Crystal  Space group  Case  Theory  Calculated band gap [eV]  measured
zinc-blende SiGe  -  (001)-plane biaxial strain: +0.8%  HSE06@PBE  0.94  Si0.5Ge0.5 (alloy, amorphous): optical gap = 1.43 eV (film, hydrogenated a-Si,Ge:H, about 50 at.% Ge, magnetron sputtered, Tauc plot)
LiBiHf2O6  C2/m  (001)-plane biaxial strain: +0.8%  PBE  3.29  -